{"formula": "gas-phase dissociative ionization e⁻ + Hf(OMe)2 → Hf(OMe) + OCH3⁺ (rearranged) + 2 e⁻", "xc": "PBE0-D3(BJ)//ωB97X-D3(BJ)", "remark": "not checked against measurements", "thermochemical threshold energy at 0 K [eV]": 12.33}
{"formula": "InGaZnO4 in the amorphous phase", "case": "O atom (bonded to 3 In and 1 Ga; 2.28 Å from the defect) at an O vacancy (charge +2; the missing O was bonded to 3 In and 1 Ga; nearest metals Ga at 2.1 Å, In at 2.3 Å, In at 2.4 Å, In at 2.5 Å and Zn at 3.1 Å)", "xc": "LAK on r²SCAN geometries", "remark": "such values missed their lab check; a learned potential made the glass; includes a lasting rearrangement of the glass", "quadrupole coupling C_Q of ¹⁷O [MHz]": 3.05}
{"formula": "rutile TiO2 with 1 Ba for Ti and 2 F for O in 8 formula units", "case": "lowest arrangement found, stress-free, space group Imm2", "xc": "DFT-PBEsol", "remark": "not checked against measurements; the rutile cell is partly reconstructed", "lowest zone-center optical phonon (24-atom cell, no LO-TO splitting) [cm-1]": 59, "highest zone-center optical phonon (24-atom cell, no LO-TO splitting) [cm-1]": 834}
{"formula": "gas-phase dissociative attachment (e + AgCl(C2H4) → C2H4 + AgCl⁻)", "xc": "PBE0-D3(BJ)//ωB97X-D3(BJ)", "remark": "not checked against measurements", "thermochemical threshold energy at 0 K [eV]": -0.38}
{"formula": "TaN", "sg": "P-6m2", "case": "aluminum impurity atoms dissolved, chemical-potential range limited by precipitation of the pure elements or by vacancies forming spontaneously, without other compounds as competing phases", "xc": "PBEsol on r²SCAN geometries", "remark": "the same calculation in r2SCAN missed its lab check; may not be converged with the cell's size; this route is in doubt", "equilibrium activation energy of diffusion by N vacancies, from its most stable site (Ta-rich) [eV]": 9.89, "equilibrium activation energy of diffusion by N vacancies, from its most stable site (N-rich) [eV]": 17.89}
{"formula": "a-Al2O3 with a surface OH coverage of 7.2 per nm²", "case": "reaction O-H* + Ru(tmm)(CO)3 → O-Ru(CO)3(tmm·H)* (Ru(tmm)(CO)3 = tricarbonyl(trimethylenemethane)ruthenium) at a full inhibitor layer of (dimethylamino)trimethylsilane (bound by SiMe3(NMe2) + H* → SiC3H9* + C2H7N; 2.7 per nm²), A = 1.11 nm² per cell", "xc": "ωB97M-V//r²SCAN+rVV10", "remark": "not checked against measurements; one patch of a glass that a learned potential made; the slab has a lower form", "transition-state energy (relative to the separated reactants) [eV]": 1.79, "activation barrier (from the adsorbed state) [eV]": 2.50, "shift of the transition-state energy by the inhibitor (inhibited less uninhibited surface, each at its best site) [eV]": 1.14, "reaction energy (from the separated reactants to the adsorbed products) [eV]": 0.78}
{"formula": "AlFI2* → AlFI* + I* on Al/Ir-terminated IrAl(110)", "xc": "optB88-vdW//rev-vdW-DF2", "remark": "this method puts whole depositions too far uphill", "reaction energy (each species adsorbed separately) [eV]": 0.05}
{"formula": "baddeleyite-type HfO2", "case": "Ti interstitial defect, charge -1, spin 1/2, about C1 symmetry, nucleus: O with 1 Ti at 2.15 Å and 4 Hf at 2.15 to 2.27 Å, 2.15 Å from the atom with the most spin", "xc": "DD-PBE0 on HSE06 geometries", "isotropic ¹⁷O hyperfine coupling a [MHz]": -9.52, "axial ¹⁷O hyperfine coupling b (A∥ = a + 2b) [MHz]": -0.58, "quadrupole coupling eQVzz/h of ¹⁷O [MHz]": 1.55, "net spin on the atom (in its Voronoi cell) [electrons]": 0.004}